Calculated properties

| Crystal | Symmetry | Case | Method | Remark | Substitution energy [eV] |
|---|---|---|---|---|---|
| ClNa3O4W | P4/nmm | substitutional sulfur on the oxygen site (S_O), 1 in 16 | HSE06 | - | 2.63 |
| PdTa | P4/nmm | substitutional gallium on the palladium site (Ga_Pd), 1 in 16 | r2SCAN | - | 0.55 |
| Ca3MgO4 | Pmmm | substitutional gold on the magnesium site (Au_Mg), 1 in 4 | r2SCAN | - | 5.56 |
| ordered Sn0.25Ge0.75O2 | P2/m | substitutional nitrogen on the oxygen site (N_O) (site 3 of 4), 1 in 32 | MACE-MPA-0+D3(BJ) (machine-learned potential) | - | 4.10 |
| Mg5GaSn | P4/mmm | In substituting for Ga, 1 in 8 | r2SCAN | - | 0.34 |
| AlBGa2N4 | P-42m | substitutional silicon on the boron site (Si_B), 1 in 4 | PET-OMAD-S (machine-learned potential) | - | -1.10 |
| dipotassium diselenide | P-62m | substitutional cesium on the potassium site (Cs_K) (site 1 of 2), 1 in 18 | MACE-MPA-0+D3(BJ) (machine-learned potential) | - | 0.16 |
| ordered Cs0.5Rb0.5Cd0.5Hg0.5Sb | P3m1 | substitutional zinc on the mercury site (Zn_Hg), 1 in 4 | MACE-MPA-0 (machine-learned potential) | - | -0.03 |
| pyrite-type N2Si | - | substitutional chromium on the silicon site (Cr_Si), 1 in 16 | HSE06 | - | 2.88 |
| tantalum disilicide | P3112 | substitutional iridium on the silicon site (Ir_Si), 1 in 18 | r²SCAN+SOC | - | 1.03 |
| C5NbZr5 | C2/m | substitutional molybdenum on the zirconium site (Mo_Zr) (site 1 of 3), 1 in 15 | HSE06 | - | 1.81 |
| SnTaTi2 | P42/mmc | substitutional zirconium on the titanium site (Zr_Ti), 1 in 16 | HSE06 | doubtful: it includes the strain energy of another functional's geometry | -0.01 |
| PtS8Sn2Ti | P-3m1 | substitutional indium on the tin site (In_Sn), 1 in 6 | rev-vdW-DF2 | - | 0.47 |
| 4M-yttrium fluoroselenide | - | substitutional antimony on the selenium site (Sb_Se) (site 4 of 4), 1 in 16 | SevenNet-l3i5 (machine-learned potential) | - | 2.89 |
| Au2ScZn | Fm-3m | substitutional tantalum on the scandium site (Ta_Sc), 1 in 8 | PET-MAD-S 1.6 (machine-learned potential) | - | 2.39 |
| ordered Na2AgP0.5Sb0.5 | Amm2 | substitutional germanium on the antimony site (Ge_Sb), 1 in 4 | LDA | doubtful: it includes the strain energy of another functional's geometry | 1.51 |
| Pd2PtSc4Zn | R-3m | substitutional hafnium on the scandium site (Hf_Sc) (14-fold site), 1 in 16 | r²SCAN+SOC | doubtful: it includes the strain energy of another functional's geometry | 0.58 |
| AlO8W3 | P-1 | substitutional sulfur on the oxygen site (S_O) (site 2 of 8), 1 in 32 | PBEsol | - | 3.93 |
| beta1-trinickel silicide | - | substitutional magnesium on the silicon site (Mg_Si), 1 in 8 | PBEsol | - | 1.95 |
| PtSe2TaTe2 | P-3m1 | substitutional arsenic on the selenium site (As_Se), 1 in 8 | HSE06 | doubtful: it includes the strain energy of another functional's geometry | 0.46 |
| CaLaAuZn | F-43m | Ni substituting for Au, 1 in 8 | r2SCAN | - | 1.72 |
| Hf2Pt9Zn | P4/mmm | substitutional copper on the platinum site (Cu_Pt) (site 2 of 4), 1 in 18 | PET-OMat-S (machine-learned potential) | - | 0.83 |
| EuFe2Si2 | I4/mmm | Ba substituting for Eu, 1 in 5 | r2SCAN | doubtful | 1.81 |
| Cu2CdGeSTe3 | Cm | P substituting for Te (site 1 of 2), 1 in 12 | GAM | doubtful: it includes the strain energy of another functional's geometry | 0.89 |
| In7P5As2 | I-4m2 | Zn substituting for In (site 2 of 4), 1 in 14 | rev-vdW-DF2 | - | 0.53 |
| AgIr3La2Sb4 | C222 | substitutional gallium on the antimony site (Ga_Sb) (site 3 of 3), 1 in 12 | HSE06 | doubtful: it includes the strain energy of another functional's geometry | 0.45 |
| Ni6Sb | P4/mmm | substitutional cobalt on the nickel site (Co_Ni) (site 2 of 3), 1 in 24 | MS1 | doubtful: it includes the strain energy of another functional's geometry | -0.14 |
| zinc-blende magnesium selenide | F-43m | substitutional cadmium on the magnesium site (Cd_Mg), 1 in 27 | PET-OMat-S (machine-learned potential) | - | 1.26 |
| AgPt2Y5 | Fmmm | substitutional cobalt on the platinum site (Co_Pt), 1 in 8 | HSE06 | - | 3.30 |
| PtSiY | Pnma | substitutional lutetium on the yttrium site (Lu_Y), 1 in 8 | PET-MAD-S 1.6 (machine-learned potential) | - | 0.12 |
| chalcopyrite silver indium telluride | - | substitutional iron on the indium site (Fe_In), 1 in 10 | PET-OMat-S (machine-learned potential) | - | 1.53 |
| As2GeTe4 | R-3m | substitutional iridium on the germanium site (Ir_Ge), 1 in 4 | MACE-MPA-0 (machine-learned potential) | doubtful: it includes the strain energy of another functional's geometry | 0.12 |